First-principles data

Compound	Space group	System	Method	Result
Sc3Ni2Zn9	#71	-	r2SCAN	ρph(300 K) along the best-conducting direction (r2SCAN, SOC-corrected where applicable) 30.73 uOhm cm
YZr5N4	#12	-	r2SCAN	ρph(300 K) along the best-conducting direction (r2SCAN, SOC-corrected where applicable) 29.33 uOhm cm
NdMgCu4	F-43m	-	r2SCAN	ρph(300 K) along the best-conducting direction (r2SCAN, SOC-corrected where applicable) 20.00 uOhm cm
SrCoGe3	I4mm	-	r2SCAN	ρph(300 K) along the best-conducting direction (r2SCAN, SOC-corrected where applicable) 20.38 uOhm cm
Zr3Al	#139	-	r2SCAN	ρph(300 K) along the best-conducting direction (r2SCAN, SOC-corrected where applicable) 41.69 uOhm cm
ZrNi4P2	#136	-	r2SCAN	ρph(300 K) along the best-conducting direction (r2SCAN, SOC-corrected where applicable) 36.87 uOhm cm
A15 Mo3Ga	Pm-3n	-	r2SCAN	ρph(300 K) along the best-conducting direction (r2SCAN, SOC-corrected where applicable) 25.57 uOhm cm
ScNi3Zn9	#12	-	r2SCAN	ρph(300 K) along the best-conducting direction (r2SCAN, SOC-corrected where applicable) 16.59 uOhm cm
Zr6ON2	#162	spin-orbit: if heavy	r2SCAN	ρph(300 K) along the best-conducting direction (r2SCAN, SOC-corrected where applicable) 123.58 uOhm cm; resistivity along the most resistive direction divided by that along the least resistive (r²SCAN, any spin-orbit correction included) 1.20; ρph(77 K) from Ziman's resistivity formula 16.08 uOhm cm; temperature coefficient of the phonon-limited resistivity at room temperature (r2SCAN, with any spin-orbit correction) 0.400 % per K; r2SCAN Drude scattering time τ of electrons at room temperature, including any SOC correction 6.4 fs; plasma frequency (r2SCAN, with any SOC correction) 2.34 eV
ZrNb5C6	#12	-	r2SCAN	ρph(300 K) along the best-conducting direction (r2SCAN, SOC-corrected where applicable) 26.85 uOhm cm
Sc3InO	Pm-3m	-	r2SCAN	ρph(300 K) along the best-conducting direction (r2SCAN, SOC-corrected where applicable) 33.13 uOhm cm
V-phase Sc2AlSi2	-	-	r2SCAN	ρph(300 K) along the best-conducting direction (r2SCAN, SOC-corrected where applicable) 23.84 uOhm cm
Sc2CuSe	#63	-	r2SCAN	ρph(300 K) along the best-conducting direction (r2SCAN, SOC-corrected where applicable) 28.31 uOhm cm
dinickel boride	#140	-	r2SCAN	ρph(300 K) along the best-conducting direction (r2SCAN, SOC-corrected where applicable) 6.14 uOhm cm
Zr3ON	#12	spin-orbit: if heavy	r2SCAN	ρph(300 K) along the best-conducting direction (r2SCAN, SOC-corrected where applicable) 38.72 uOhm cm; resistivity along the most resistive direction divided by that along the least resistive (r²SCAN, any spin-orbit correction included) 2.74; phonon contribution to the resistivity at 77 K from Ziman's formula with the r2SCAN functional and any spin-orbit coupling (SOC) correction 8.92 uOhm cm; temperature coefficient of the phonon-limited resistivity at room temperature (r2SCAN, with any spin-orbit correction) 0.386 % per K; τ_Drude(300 K) 6.6 fs; plasma energy ħω_p (r2SCAN) 3.41 eV
Cu3AsSe4	#121	-	r2SCAN	ρph(300 K) along the best-conducting direction (r2SCAN, SOC-corrected where applicable) 66.00 uOhm cm